Computed values

r2SCAN on HSE06 geometries predicts that interstitial C in diamond cubic Si [Fd-3m] (charge +1, spin 1/2, about C2v symmetry, nucleus: Si with 4 Si at 2.35 to 2.36 Å, 7.02 Å from the atom with the most spin, mean of 4 alike) has a net unpaired spin inside the atomic Voronoi polyhedron of 0.006 electrons.